Computed values

[DFT (LDA)] Zr2Zn2GaSn [P-6m2], on the lattice of Zr2Zn2GaAl: electronic DOS in a window of about ±0.2 eV centered on the Fermi energy = 0.290 states/eV per atom
[SevenNet-l3i5 (machine-learned potential)] Pb2CuZnO4 [P4/mmm]: E_form = -0.8 eV/atom
[DFT-HSE06] In₃AlN₃As [P3m1]: lowest zone-centre optic mode frequency (negative when imaginary) = 54.30 cm^-1
[HSE03] HfTaAg [P4/nmm]: calculated bandgap = 0.0 eV
[DFT-PBEsol] potassium dichloroiodate(I) [R3̄m], on the lattice of RbICl2 (remark: without LO-TO splitting): highest phonon wavenumber at q = 0 (without LO–TO splitting) = 261 cm^-1
[GFN1-xTB (tight binding)] hcp iridium, +3.6% biaxial strain in the (11-20) plane, other dimensions held: elastic strain energy = 42.36 meV atom⁻¹, half-trace of the in-plane stress tensor (compression negative) = 10.06 GPa
[DFT-PBEsol] BaPdZnAl [R3m]: lowest zone-centre optic mode frequency (negative when imaginary) = 59.19 cm^-1, phonon contribution to the basal-plane electrical resistivity at 300 K = 32.48 μΩ·cm, phonon contribution to the c-axis resistivity at 300 K = 153.2 μΩ·cm, electron-phonon mass enhancement parameter λ = 0.951, electron mean free path λ (300 K) = 3.014 nm
[BEEF-vdW] Ru₂Al₃ [I4/mmm]: product of resistivity and electron mean free path along the c direction = 32.21 10⁻¹⁶ Ω m²